Calculated properties

At the CHGNet 0.3.0 (machine-learned potential) level, the manganese oxide Mn₆O in P-31m, trigonal (+0.5% uniaxial strain along [0001]) (remark: doubtful: it relaxed to a cell whose proportions differ from the given one's by over 8%) shows an energy relative to the unstrained cell of 0.196 meV/atom and a uniaxial stress, positive in tension of 1.179 GPa. According to DFT (PBEsol), ScGaN2 in P4/mmm (+0.8% uniaxial strain along [110]) has an energy relative to the unstrained cell of 0.597 meV/atom and a uniaxial stress, positive in tension of 2.248 GPa. According to PET-OMat-S+D3(BJ) (machine-learned potential), AlB5N6 in P3m1 (+1% uniaxial strain along [1-100]) has an energy relative to the unstrained cell of 1.444 meV/atom and a uniaxial stress, positive in tension of 6.969 GPa. According to rigid-ion Morse (force field), ordered Sn₀.₅Ge₀.₅O₂ in P2₁/c, monoclinic (-0.8% biaxial strain in the (001) plane) has an energy relative to the unstrained cell of 2.227 meV/atom and a mean in-plane stress, positive in tension of -4.574 GPa. According to DFT-LDA, Rb2SBr3I3 in R3m (+3% shear strain between [0001] and [1-100]) has an energy relative to the unstrained cell of 0.177 meV/atom and a shear stress of 0.269 GPa. At the DFT (PBE) level, Cu2O in Pn-3m (+3% biaxial strain in the (111) plane, other dimensions held) (remark: doubtful) shows an energy relative to the unstrained cell of 15.99 meV/atom. According to DFT (PBEsol), Li4NCl in R-3m (-3% biaxial strain in the (0001) plane, other dimensions held) has an energy relative to the unstrained cell of 10.31 meV/atom and a mean in-plane stress, positive in tension of -4.310 GPa. At the PBE+D3(BJ) level, bismuthinite (bismuth(III) sulfide) in Pnma, orthorhombic (-2.4% biaxial strain in the (001) plane) shows an energy relative to the unstrained cell of 8.254 meV/atom and a mean in-plane stress, positive in tension of -2.255 GPa. According to PET-OMat-S (machine-learned potential), intermetallic MnFe₂Pd₂Ni₇ in P4mm, tetragonal (-1% biaxial strain in the (001) plane) has an energy relative to the unstrained cell of 1.637 meV/atom and a mean in-plane stress, positive in tension of -2.224 GPa. At the DFT (PBE) level, In₂BAs₃ in P3m1, trigonal (+3% biaxial strain in the (0001) plane, other dimensions held) (remark: doubtful) shows an energy relative to the unstrained cell of 15.58 meV/atom. According to Tersoff (force field), orthorhombic tridymite (silicon dioxide) in C222₁, orthorhombic (+4.5% uniaxial strain along [010], other dimensions held) has an energy relative to the unstrained cell of 13.28 meV/atom and a uniaxial stress, positive in tension of 6.050 GPa. According to GFN1-xTB (tight binding), an ultrathin sheet of PtZrS₂Se₂ (+0.75% biaxial strain in its plane) (remark: doubtful: this method may have relaxed the cell to another structure than the given one) has an energy relative to the unstrained cell of 0.662 meV/atom and a mean in-plane stress, positive in tension of 0.377 N/m. At the Tersoff (force field) level, ordered Si₀.₅Ge₀.₅ in Pmma, orthorhombic (-2.4% biaxial strain in the (100) plane) shows an energy relative to the unstrained cell of 14.95 meV/atom and a mean in-plane stress, positive in tension of -4.851 GPa. According to PBE+D3(BJ), vanadium(V) oxyfluoride in Pnc2, orthorhombic (+1.5% biaxial strain in the (100) plane) has an energy relative to the unstrained cell of -0.402 meV/atom and a mean in-plane stress, positive in tension of 0.334 GPa. According to DFT (PBEsol), the cadmium mercury sulfide CdHg₂S₃ in Cm, monoclinic (-1% biaxial strain in the (100) plane) has an energy relative to the unstrained cell of 1.611 meV/atom and a mean in-plane stress, positive in tension of -0.942 GPa. At the PET-MAD-S 1.6 (machine-learned potential) level, ordered Hf₀.₂₅Ti₀.₇₅O₂ in P2/m, monoclinic (+2.4% biaxial strain in the (001) plane) shows an energy relative to the unstrained cell of 12.41 meV/atom and a mean in-plane stress, positive in tension of 7.638 GPa. According to PET-OMat-S (machine-learned potential), CdCs₂Se₂O₆ in R-3m, rhombohedral (-1.5% biaxial strain in the (10-10) plane) has an energy relative to the unstrained cell of 1.706 meV/atom and a mean in-plane stress, positive in tension of -0.948 GPa. According to DFT (PBEsol), ordered In₀.₇₅Al₀.₂₅As in R3m, rhombohedral (+1.5% biaxial strain in the (0001) plane, other dimensions held) has an energy relative to the unstrained cell of 5.283 meV/atom and a mean in-plane stress, positive in tension of 2.001 GPa. According to PET-OMAD-S (machine-learned potential), pseudobrookite magnesium dititanate (+1% biaxial strain in the (100) plane) has an energy relative to the unstrained cell of 1.793 meV/atom and a mean in-plane stress, positive in tension of 2.470 GPa. At the DFT (PBEsol) level, Sc₂GeSiO₇ in Cm, monoclinic (+1.6% biaxial strain in the (001) plane) shows an energy relative to the unstrained cell of 3.445 meV/atom and a mean in-plane stress, positive in tension of 2.917 GPa. According to PBE+D3, GeSiO4 in Cmmm (-1.5% biaxial strain in the (001) plane) has an energy relative to the unstrained cell of 5.277 meV/atom and a mean in-plane stress, positive in tension of -6.593 GPa. According to PET-OMat-S (machine-learned potential), the cobalt platinum silicide Co₃Pt₂Si₁₀ in I4/mmm, tetragonal (-1% biaxial strain in the (100) plane) has an energy relative to the unstrained cell of 2.254 meV/atom and a mean in-plane stress, positive in tension of -2.558 GPa. At the DFT (PBEsol) level, monoclinic zirconium dioxide in P2₁/c, monoclinic (+2.4% uniaxial strain along [100], other dimensions held) shows an energy relative to the unstrained cell of 6.011 meV/atom and a uniaxial stress, positive in tension of 7.420 GPa. At the SevenNet-l3i5 (machine-learned potential) level, an ultrathin sheet of ordered Hf₀.₅Zr₀.₅Si₀.₅Ge₀.₅Te₄ (+2% uniaxial strain along a shortest lattice vector) shows an energy relative to the unstrained cell of 1.664 meV/atom and a uniaxial stress, positive in tension of 0.716 N/m. At the DFT (PBEsol) level, the vanadium niobium nitride VNbN₂ in P-6m2, hexagonal (+1% biaxial strain in the (11-20) plane) (remark: doubtful: it includes the strain energy of another functional's geometry) shows an energy relative to the unstrained cell of 9.244 meV/atom. At the DFT (PBEsol) level, the barium tin titanium oxide Ba₂SnTiO₆ in Fm-3m, cubic (-1% uniaxial strain along [001]) shows an energy relative to the unstrained cell of 1.112 meV/atom and a uniaxial stress, positive in tension of -2.534 GPa. At the PET-MAD-S 1.6 (machine-learned potential) level, the indium aluminum antimonide In₂AlSb₃ in P3m1, trigonal (+2% uniaxial strain along [11-20]) shows an energy relative to the unstrained cell of 2.492 meV/atom and a uniaxial stress, positive in tension of 1.213 GPa. According to SevenNet-l3i5 (machine-learned potential), intermetallic Ag₅NiSn₂ in Pmm2, orthorhombic (+4.5% shear strain between [001] and [010]) has an energy relative to the unstrained cell of 1.704 meV/atom and a shear stress of 0.678 GPa. According to vdW-DF-C09, PTO in P4mm, tetragonal (+1.2% biaxial strain in the (001) plane) has an energy relative to the unstrained cell of 3.135 meV/atom and a mean in-plane stress, positive in tension of 3.338 GPa. According to PET-OMat-S (machine-learned potential), Cr2ZrCN2 in I4mm (-3.6% biaxial strain in the (001) plane, other dimensions held) has an energy relative to the unstrained cell of 44.29 meV/atom and a mean in-plane stress, positive in tension of -21.07 GPa. According to PET-OMat-S (machine-learned potential), the vanadium hafnium tantalum carbide VHfTaC₃ in P-3m1, trigonal (+1.6% uniaxial strain along [0001], other dimensions held) has an energy relative to the unstrained cell of 3.990 meV/atom and a uniaxial stress, positive in tension of 7.319 GPa. At the Tersoff (force field) level, 39R-silicon carbide in R3m, rhombohedral (+4.5% biaxial strain in the (0001) plane, other dimensions held) shows an energy relative to the unstrained cell of 71.71 meV/atom and a mean in-plane stress, positive in tension of 22.34 GPa.